Calculated properties

adsorbed (CH3)3CN on Mo(321) by RPBE//rev-vdW-DF2 (remark: the same calculation in rev-vdW-DF2 missed its lab check) → formation energy referenced to gas-phase CH4, NH3 and H2 2.57 eV
CH2OH(ads) on NiSi(111) with Ni/Si termination by RPBE//rev-vdW-DF2 (remark: the same calculation in rev-vdW-DF2 missed its lab check) → formation energy referenced to gas-phase CH4, H2O and H2 1.23 eV
IrCp adsorbed on Ir(211) by RPBE//rev-vdW-DF2 (remark: the same calculation in rev-vdW-DF2 missed its lab check) → ΔE_f (vs. Ir(s), CH4(g), H2(g)) 5.31 eV
adsorbed CH3C on Ni(111) by optB88-vdW//rev-vdW-DF2 (remark: the same calculation in rev-vdW-DF2 missed its lab check) → formation energy (reference species: CH4(g), H2(g)) 1.27 eV